DFT results

With r2SCAN+rVV10, we obtain for a (001)-oriented surface of Ba2MnPd3Sb4 (P-4m2) (outermost layer a half layer of Ba, subsurface Pd) an E_vac − EF of 1.73 eV.

Calculations on Si on Ga's site in AgGaTe2 (I-42d) with r2SCAN+rVV10 with HSE06 band edges (remark: further charges may be stable) yield a transition level (+/-) above Ev of 1.12 eV and a transition level (+/-) below Ec of 0.12 eV.

Calculations on the (001) surface of Sr3Al2As4 (C2/c) (ending in half a plane of Sr over AlAs, from the bulk band edges) with r2SCAN+rVV10 yield a valence band maximum below the vacuum level of 3.64 eV.

With HSE06, we obtain for N_{O}–F_{O} in cubic scandium oxide a triple donor level (3+/2+) above Ev of 1.63 eV, a triple donor level (3+/2+) below Ec of 4.07 eV, a double donor level (2+/+) above Ev of 1.68 eV, a double donor level (2+/+) below Ec of 4.02 eV, a donor level (+/0) above Ev of 1.95 eV and a donor level (+/0) below Ec of 3.74 eV.